First-principles data

According to r²SCAN, CdGe2Sn3Se6 (space group #12) has a mean distance from Cd to its 6 nearest neighbours of 2.930 Å and a mean distance from Ge to its 6 nearest neighbours of 2.936 Å. According to r²SCAN, H2CdO2 (space group #8) has a mean distance from Cd to its 6 nearest neighbours of 2.330 Å.